compound & case & theory & remark & result \\
\hline
Al:HfO2 in the antipolar Pbca phase, 12.5 cation% Al, with compensating V_O on 3.12% of O sites & in-plane cell vectors of the polar phase's (001) plane scaled by 0% biaxial strain, own orientation of lowest energy, one special quasi-random Hf28Al4O62 cell & r2SCAN+rVV10 & not checked against measurements & calculated electronic band gap (counting any defect levels) 4.4 eV \\
bilayer of GaSe-type Ga2SSe (S-Ga-Ga-Se from the bottom) in AbbA BaaB stacking & site letters run upward through the stack, cations lowercase and anions uppercase & optB86b-vdW & not checked against measurements & calculated electronic band gap 1.7 eV \\
SnSSe (Se-Sn-S from the bottom) on ZrSe2 bilayer in AbC BcA stacking & atomic planes listed from the bottom, A/B/C for anions, layers strained to share one in-plane unit cell & rev-vdW-DF2 with spin-orbit coupling & not checked against measurements; rough, as the gap is nearly or fully closed & calculated electronic band gap 0.1 eV \\
tetragonal P42/nmc ZrO2 co-doped with Gd on 12.5% of cation sites and F on 6.25% of anion sites & fully relaxed, single Zr28Gd4O60F4 SQS & HSE06 on r2SCAN+rVV10 geometries & not checked against measurements; 4f levels left out & calculated electronic band gap (counting any defect levels) 5.7 eV \\
polar orthorhombic (Pca21) ZrO2 with Sr on 6.25% of the cation sites and compensating vacancies on 3.12% of the O sites & (111) film at 0% biaxial strain, one quasi-random Zr30Sr2O62 cell, lowest unconstrained path found for polarization reversal in 32 formula units & HSE06 on r2SCAN+rVV10 geometries & - & calculated electronic band gap (at the transition state) 5.2 eV \\
polar Pca2₁ Hf0.5Zr0.5O2 containing Ba on 3.12% of cation sites together with compensating O-site vacancies on 1.56% of O sites & (111)-oriented film at 0% epitaxial strain, biaxial, one Zr16Hf15BaO63 special quasirandom structure, uniform switching through the t-phase & HSE06 on r2SCAN+rVV10 geometries & - & calculated electronic band gap (at the transition state) 5.3 eV \\
B3-type ZnO:Hf with cation-site occupancies of 4.17% Hf and 4.17% compensating vacancies & fully relaxed, single Zn44Hf2O48 SQS & HSE06 on r2SCAN+rVV10 geometries & this method missed its lab check & calculated electronic band gap (counting any defect levels) 2.1 eV \\
antipolar orthorhombic (Pbca) Hf0.5Zr0.5O2 with uncompensated vacancies on 1.56% of the O sites & clamped to the polar phase's (001) plane at 0% biaxial strain, in its own lowest orientation, one quasi-random Hf16Zr16O63 cell & DFT (r2SCAN) & not checked against measurements & calculated electronic band gap (counting any defect levels) 1.8 eV \\
polar orthorhombic (Pca21) HfO2 with Ba on 6.25% of the cation sites and compensating vacancies on 3.12% of the O sites & (111) film at +2% biaxial strain, one quasi-random Hf30Ba2O62 cell, lowest unconstrained path found for polarization reversal in 32 formula units & HSE06 on r2SCAN+rVV10 geometries & - & calculated electronic band gap (at the transition state) 5.5 eV \\
monolayer PtSe2 on a polar monolayer of CuGaP2Se6 & √3×√3 on 1×1 cells, rotated by 30°, the polar layer strained to fit, the polar layer's dipole towards PtSe2, which lies on its side with the Cu & HSE06 on r2SCAN+rVV10 geometries & not checked against measurements & calculated electronic band gap 1.8 eV \\
polar orthorhombic (Pca21) ZrO2 with uncompensated vacancies on 1.56% of the O sites & (111) film at +2% biaxial strain, Zr32O63 cell, lowest unconstrained path found for polarization reversal in 32 formula units & HSE06 on r2SCAN+rVV10 geometries & the saddle is unconfirmed & calculated electronic band gap (at the transition state) 2.4 eV \\
wurtzite-structure ZnO containing 4.17 at.% sodium and 4.17 at.% gallium relative to total cations & fully relaxed, single Zn44Na2Ga2O48 SQS & HSE06 on r2SCAN+rVV10 geometries & this method missed its lab check & calculated electronic band gap (counting any defect levels) 2.5 eV \\
bilayer of boron phosphide on WSSe (S-W-Se from the bottom) in AbA Bc stacking & atomic planes listed from the bottom, A/B/C for anions, layers strained to share one in-plane unit cell & r2SCAN+rVV10 & not checked against measurements & calculated electronic band gap 1.0 eV \\
vertical heterostructure of one GaSe monolayer on one polar α-In2Se3-type In2Te3 monolayer & 2×2/√3×√3 interface, twist θ = 30°, polar sheet strained to commensurability, its P toward GaSe, contact on its CN = 4 side & HSE06 on r2SCAN+rVV10 geometries & not checked against measurements & calculated electronic band gap 1.2 eV \\
antiparallel AbbA CbbC stacking of bilayer GaSe-prototype AlSe & site letters run upward through the stack, cations lowercase and anions uppercase & HSE06 on r2SCAN+rVV10 geometries & not checked against measurements & calculated electronic band gap 2.4 eV \\
perovskite CaTiO3 with 6 Sr for Ca and 6 Zr for Ti in 8 formula units & one quasi-random cell, stress-free, space group P1 & DD-PBE0 on r2SCAN+rVV10 geometries & not checked against measurements & calculated electronic band gap 5.0 eV \\